## bare Ru(0001), reaction HfCp(OMe)3 → C8H13HfO3* + H* (by C-H scission; HfCp(OMe)3 = (cyclopentadienyl)trimethoxohafnium) at a full inhibitor layer of bis(dimethylamino)dimethylsilane (bound by SiMe2(NMe2)2 → SiC6H17N2* + ½ H2; 1.9 per nm²), 1.57 nm² cell, gas at 10 Pa
transition-state theory on r2SCAN+rVV10 results
remark: not checked against measurements; an unconfirmed saddle; with estimated vibrations
Arrhenius parameter Ea for the rate constant from the adsorbed state at 250 °C: 0.84 eV
log10(ν / s⁻¹) of the reaction out of the adsorbed state at 250 °C: 8.4
log10 of the rate constant from the adsorbed state in s⁻¹ at 250 °C: 0.3
log10 of the rate constant of the reverse reaction in s⁻¹ at 250 °C: 7.9
log10 of the fraction of impinging molecules that react at 250 °C: -11.6

## amorphous SiO2 surface bearing 4.1 OH groups per nm², reaction C4H12NSi* + H2O → C4H13NOSi + H* at a full inhibitor layer of bis(dimethylamino)dimethylsilane (bound by SiMe2(NMe2)2 + H* → SiC4H12N* + C2H7N; 2.1 per nm²), 1.45 nm² cell, gas at 10 Pa
transition-state theory on r2SCAN+rVV10 results
remark: this method missed its lab check on layers' densities and losses; one patch of a glass that a learned potential made; the slab has a lower form
Arrhenius parameter Ea for the rate constant from the adsorbed state at 250 °C: 1.62 eV
log10(ν / s⁻¹) of the reaction out of the adsorbed state at 250 °C: 12.3
log10 of the rate constant from the adsorbed state in s⁻¹ at 250 °C: -3.2
log10 of the rate constant of the reverse reaction in s⁻¹ at 250 °C: 0.9
log10 of the fraction of impinging molecules that react at 250 °C: -14.0

## amorphous Si3N4 surface with 4.3 NH2 nm⁻² and 4.3 NH nm⁻², reaction WF6 → WF5* + F* at a full inhibitor layer of acetic acid (bound by AcOH + NH2* → C2H3O2* + NH3; 4.3 per nm²), 1.16 nm² cell, gas at 10 Pa
transition-state theory on optB88-vdW//r2SCAN+rVV10 results
remark: not checked against measurements; its edge-sharing tetrahedra may be unusually reactive; one patch of a glass that a learned potential made; the slab has a lower form; with estimated vibrations
Arrhenius parameter Ea for the rate constant from the adsorbed state at 400 °C: 0.34 eV
log10 of the rate constant from the adsorbed state in s⁻¹ at 400 °C: 9.3
log10 of the rate constant of the reverse reaction in s⁻¹ at 400 °C: 7.3
log₁₀ of the forward reaction rate per surface site (s⁻¹) at 400 °C, back reaction ignored: 1.0

## bare W(110), reaction [C4H3N]H* + HfCl4 → [C4H3N]HfCl3* + HCl at a full inhibitor layer of pyrrole (bound by pyrrole → C4H4N* + ½ H2; 4.7 per nm²), 1.48 nm² cell, gas at 10 Pa
transition-state theory on rev-vdW-DF2//r2SCAN+rVV10 results
remark: not checked against measurements; with estimated vibrations
Arrhenius parameter Ea for the rate constant from the adsorbed state at 250 °C: 1.16 eV
log10 of the rate constant from the adsorbed state in s⁻¹ at 250 °C: 0.1
log10 of the fraction of impinging molecules that react at 250 °C: -12.1

## amorphous Al2O3 surface bearing 7.2 OH groups per nm², reaction [CH3S]* + MoO2Cl2 → Cl* + [CH3S]MoO2Cl at a full inhibitor layer of methanethiol (bound by MeSH + OH* → CH3S* + H2O; 4.5 per nm²), 1.11 nm² cell, gas at 10 Pa
transition-state theory on r2SCAN+rVV10 results
remark: not checked against measurements; an unconfirmed saddle; one patch of a glass that a learned potential made; the slab has a lower form; with estimated vibrations
Arrhenius parameter Ea for the rate constant from the adsorbed state at 400 °C: 0.87 eV
log10(ν / s⁻¹) of the reaction out of the adsorbed state at 400 °C: 13.2
log10 of the rate constant from the adsorbed state in s⁻¹ at 400 °C: 6.7
log10 of the rate constant of the reverse reaction in s⁻¹ at 400 °C: 7.3
log10 of the fraction of impinging molecules that react at 400 °C: -3.1

## amorphous HfO2 surface bearing 6.7 OH groups per nm², reaction O-H* + SiMe2(tBu)(NMe2) → O-SiMe2(tBu)* + HNMe2 (SiMe2(tBu)(NMe2) = (tert-butyl)(dimethylamino)dimethylsilane), 1.19 nm² cell, gas at 10 Pa
transition-state theory on HSE06-D3(BJ)//r2SCAN+rVV10 results
remark: r2SCAN+rVV10 missed its lab check on sticking probabilities; one patch of a glass that a learned potential made
Arrhenius parameter Ea for the rate constant from the adsorbed state at 250 °C: 1.54 eV
log10 of the rate constant from the adsorbed state in s⁻¹ at 250 °C: -3.8
log10 of the rate constant of the reverse reaction in s⁻¹ at 250 °C: -6.1
log10 of the fraction of impinging molecules that react at 250 °C: -11.4

## bare Mo(110) slab, reaction MoO2Cl2 → MoOCl2* + O* at a full inhibitor layer of CF3COOH (bound by CF3COOH → C2OF3* + O* + ½ H2; 3.9 per nm²), 1.54 nm² cell, gas at 10 Pa
transition-state theory on optB88-vdW//r2SCAN+rVV10 results
remark: not checked against measurements; its electronic state is in doubt; with estimated vibrations
Arrhenius parameter Ea for the rate constant from the adsorbed state at 400 °C: 0.37 eV
log10 of the rate constant from the adsorbed state in s⁻¹ at 400 °C: 10.5
log10 of the rate constant of the reverse reaction in s⁻¹ at 400 °C: 12.2
log₁₀ of the forward reaction rate per surface site (s⁻¹) at 400 °C, back reaction ignored: 4.2

## bare Cu(110) slab, reaction HfCl4 → HfCl3* + Cl*, 1.08 nm² cell, gas at 10 Pa
transition-state theory on optB88-vdW//r2SCAN+rVV10 results
remark: r2SCAN+rVV10 missed its lab check on sticking probabilities; the saddle may be that of another motion
Arrhenius parameter Ea for the rate constant from the adsorbed state at 250 °C: 0.54 eV
log10 of the rate constant from the adsorbed state in s⁻¹ at 250 °C: 8.1
log10 of the rate constant of the reverse reaction in s⁻¹ at 250 °C: 10.6
log₁₀ of the forward reaction rate per surface site (s⁻¹) at 250 °C, back reaction ignored: 4.1

## clean (100)-oriented TiN surface, reaction C6H9* + H2 → hexyne + H* at a full inhibitor layer of 3-hexyne (bound by hexyne → C6H9* + ½ H2; 2.8 per nm²), 1.78 nm² cell, gas at 10 Pa
transition-state theory on r2SCAN+rVV10 results
remark: this method missed its lab check on layers' densities and losses
Arrhenius parameter Ea for the rate constant from the adsorbed state at 250 °C: 0.61 eV
log10(ν / s⁻¹) of the reaction out of the adsorbed state at 250 °C: 12.4
log10 of the rate constant from the adsorbed state in s⁻¹ at 250 °C: 6.5
log10 of the rate constant of the reverse reaction in s⁻¹ at 250 °C: 8.9
Arrhenius activation energy for desorption of the gaseous product at 250 °C: 0.62 eV
log10 of the pre-exponential of the product desorption step in s⁻¹ at 250 °C: 17.3